Formula  System  Theory  Remark  Quadrupole coupling C_Q of ²H [MHz]  Field-gradient asymmetry η
underdense amorphous InGaZnO4 of density 5.24 g/cm³  H atom (neighbours Ga at 1.65 Å (which has 3 O), Zn at 1.74 Å (3 O); nearest O at 2.40 and 2.59 Å) at an O vacancy holding one H (charge +1; as H on metal; the missing O was bonded to 1 Ga and 2 Zn; nearest metals Ga at 1.9 Å, Zn at 2.1 Å, Zn at 2.2 Å, Zn at 3.0 Å and Ga at 3.0 Å)  LAK on r2SCAN geometries  such values missed their lab check, which had only other elements; a learned potential made the glass; includes a lasting rearrangement of the glass  0.088  0.11
amorphous In2O3  H atom (of a hydroxyl; nearest O at 0.978 and 2.04 Å; its O has In at 2.16 Å (which has 5 O), In at 2.43 Å (6 O), In at 2.44 Å (6 O)) at interstitial H (charge -1; as a hydroxyl; nearest metals In at 2.7 Å, In at 2.7 Å, In at 2.8 Å, In at 3.0 Å and In at 3.1 Å)  LAK on r2SCAN geometries  such values missed their lab check, which had only other elements; a learned potential made the glass; it may ionize in a larger cell; metals trap two of the electrons, and in HSE06 such forms are almost never as stable as charge +1  0.255  0.05